Simulation summary

Within MACE-MPA-0 (machine-learned potential), Ti6O2N (P42/mnm) is found to have a mean atomic volume of 12.3 Å^3/atom.
Within LDA, HfTaSb2 (No. 4) is found to have a mean atomic volume of 20.1 Å^3/atom.